Computed values

With DFT-PBEsol, we obtain for NaAg₄Cl₅ (I4/mmm) (remark: without LO-TO splitting) a highest-frequency Γ mode without LO–TO splitting of 203 cm^-1. Calculations on K₃RbCdAs₂ (R3m) with PBEsol0 yield a calculated band gap E_g of 1.73 eV.